At the DFT-LDA level, ZrCl4 (P2/c) (remark: doubtful: it includes the strain energy of another functional's geometry) shows a formation energy of -2.0 eV/atom. Experimentally, it has a formation enthalpy of -234.17 kcal/mol (298 K, chlorination calorimetry).
At the r2SCAN meta-GGA level, Ta3WGe4Si4 (Cm) shows a density of states within about 0.4 eV of the Fermi level of 0.235 states/eV per atom and an energy of mixing from WGeSi and TaGeSi in the Cm structure of -13.14 meV/atom.
According to rSCAN, the ordered Ga0.5Al0.5N (110) surface (P4/mmm) (6.2 Å film) has an ionization energy of 4.5 eV.
According to r2SCAN+rVV10, ordered Cd0.2Zn0.8Se (Cm) has a volume of 24 Å³/atom.
At the DFT (PBE) level, the (001) surface of Ta2O5 (C2/m) (13.8 Å film) shows a calculated band gap of 2.2 eV. As measured, bulk Ta2O5 (phase not stated) has a band gap of 3.9 eV.
At the DFT-LDA level, a 2D sheet of ordered W0.5Mo0.5Te2 (Pmmn) (1 layer) (remark: doubtful: it includes the strain energy of another functional's geometry) shows a formation energy of -0.1 eV/atom.
According to AM05, the chalcopyrite MgSiN2 (110) surface (I-42d) (4.9 Å film) has an ionization energy of 5.0 eV.
According to DFT (PBEsol), Cu2InAlO4 (P-3m1) has a bulk modulus of 156 GPa.
According to r2SCAN meta-GGA, a neutral bismuth-on-antimony antisite defect (BiSb) in a sheet of Bi4Sb2Te9 (30-atom cell) has a height between the outermost atoms of 7.566 Å, a mean outward shift of the defect site's first shell of neighbours of 0.053 Å and a largest shift of a host atom of 0.095 Å.
At the SevenNet-0 (machine-learned potential) level, the BaSe2 (010) surface (C2/c) (12.0 Å film) (remark: doubtful) shows a surface energy of 0.5 J/m2.
At the DFT (PBEsol) level, the (11-20) surface of WSiC2 (R3m) (4.7 Å film) shows a density of states within about 0.2 eV of the Fermi level of 0.449 states/eV per atom.
According to DFT (PBEsol), NbMo3As4 (Pm) (under -1% of biaxial strain in the (001) plane (on the ordered crystal's own axes)) has a density of states within about 0.4 eV of the Fermi level of 0.577 states/eV per atom.